Computed values

amorphous HfO2 with 6.7×10¹⁴ OH/cm², reaction O-H* + ZnEt2 → O-ZnEt* + C2H6 (ZnEt2 = diethylzinc) at a full inhibitor layer of aniline (bound by aniline + OH* → C6H6N* + H2O; 4.2 per nm²), lateral cell area 1.19 nm², under 10 Pa of gas by transition-state theory on ωB97M-V//r2SCAN+rVV10 (remark: not checked against measurements; one patch of a glass that a learned potential made; with estimated vibrations) → Arrhenius Ea of the reaction from the adsorbed state at 250 °C 1.36 eV, base-10 logarithm of the unimolecular rate constant from the adsorbed state in s⁻¹ at 250 °C -2.0, log10 of the back-reaction rate constant in s⁻¹ at 250 °C -7.3, log10 γ (γ = reaction probability per collision) at 250 °C -13.6
pristine (100) surface of TiN, reaction [C6H9]* + RuO4 → [C6H9]O2RuO2* at a full inhibitor layer of 1-hexyne (bound by BuCCH → C6H9* + ½ H2; 5.6 per nm²), lateral cell area 1.78 nm², under 10 Pa of gas by transition-state theory on rev-vdW-DF2//r2SCAN+rVV10 (remark: not checked against measurements; from a constrained structure, not a true saddle; its electronic state is in doubt; other bonds change too; the adsorbed precursor is ionized, so this holds only at about one per cell; the rate leaves out the wait in a deeper state, so may be far too fast; the top may be a constrained point on the way into the layer; with estimated vibrations) → Arrhenius Ea of the reaction from the adsorbed state at 250 °C 0.40 eV, base-10 logarithm of the unimolecular rate constant from the adsorbed state in s⁻¹ at 250 °C 8.2
amorphous SiO2 with 4.1×10¹⁴ OH/cm², reaction [C6H6O3P]* + Ru(tmm)(CO)3 → [C6H6O3P]Ru(tmm)(CO)2* + CO (Ru(tmm)(CO)3 = tricarbonyl(trimethylenemethane)ruthenium) at a full inhibitor layer of phenylphosphonic acid (bound by PhPO3H2 + OH* → PC6H6O3* + H2O; 3.4 per nm²), lateral cell area 1.45 nm², under 10 Pa of gas by transition-state theory on rev-vdW-DF2//r2SCAN+rVV10 (remark: not checked against measurements; an unconfirmed saddle; one patch of a glass that a learned potential made; the slab has a lower form; with estimated vibrations) → Arrhenius Ea of the reaction from the adsorbed state at 250 °C 1.85 eV, base-10 logarithm of the unimolecular rate constant from the adsorbed state in s⁻¹ at 250 °C -5.9, log10 of the back-reaction rate constant in s⁻¹ at 250 °C 9.6, log10 γ (γ = reaction probability per collision) at 250 °C -19.7
bare W(110), reaction HfCl4 → HfCl3* + Cl* at a full inhibitor layer of CF3C2H4SH (bound by CF3C2H4SH → C3H4SF3* + ½ H2; 6.1 per nm²), 1.48 nm² cell, gas at 10 Pa by transition-state theory on r2SCAN+rVV10 (remark: not checked against measurements; a higher saddle may lie on the way; an inhibitor lifts off the surface, over an unknown barrier; from a constrained structure, not a true saddle; includes a rearrangement of the surface; the inhibitors move aside, over an unknown barrier; the top may be a constrained point on the way into the layer; with estimated vibrations) → Arrhenius Ea of the reaction from the adsorbed state at 250 °C 2.81 eV, log10 of the attempt frequency for reaction from the adsorbed state in s⁻¹ at 250 °C 11.3, base-10 logarithm of the unimolecular rate constant from the adsorbed state in s⁻¹ at 250 °C -15.8, log10 γ (γ = reaction probability per collision) at 250 °C -29.9